Calculated properties

We ran HSE06 hybrid DFT on Co1 H6 K2 O6 (#148) and found that its largest absolute integrated magnetization in any Co atomic sphere is 1.02 μ_B.
When NaCu2NbS4 (sodium copper niobium sulfide) (#40) is calculated with HSE06 hybrid DFT, the theoretical electronic band gap is 2.70 eV.
We ran r2SCAN+rVV10 on SrLaTe2 (strontium lanthanum telluride) (#164) and found that its Sr 4d partial density of states at the Fermi level per eV per Sr atom is 0.11, its La 5d partial density of states at the Fermi level per eV per La atom is 1.03, its La 4f partial density of states at the Fermi level per eV per La atom is 0.22, its Te 5s partial density of states at the Fermi level per eV per Te atom is 0.002 and its Te 5p partial density of states at the Fermi level per eV per Te atom is 0.046.
We ran r2SCAN meta-GGA on the Sr-Ca-Ir compound SrCa8Ir2 (#12) and found that its g(EF) is 0.65 per eV per atom.
When the Hf-Ta-Mo compound HfTaMo14 (#65) is calculated with r2SCAN meta-GGA, the ρλ along the worst axis is 9.63 ×10⁻¹⁶ Ω m².
When the Ta-Pd-Al compound TaPd9Al2 (#123) is calculated with r2SCAN meta-GGA, the theoretical band gap with SOC is 0.00 eV.
When Co3NiAs4 (cobalt nickel arsenide) (#6) is calculated with r2SCAN meta-GGA, the Vzz at the Ni nucleus is -0.84 ×10²¹ V/m², the Ni quadrupolar asymmetry parameter ηQ is 0.06, the unsigned quadrupole coupling constant (QCC) of Ni is 3.29 MHz and the highest ν_NQR(Ni) is 1.65 MHz.
When Sr3ZnCoO6 (strontium zinc cobalt oxide) (#15) is calculated with r2SCAN+U, the pressure coefficient of the band gap dE_g/dP is -15.1 meV/GPa, the theoretical derivative of the band gap with respect to ln V is 1.90 eV, the theoretical dE_g^dir/d ln V is 1.94 eV, the relative change in magnetic moment per unit volumetric strain, (dM/M)/(dV/V) is 1.10 and the inverse volume compressibility is 126 GPa.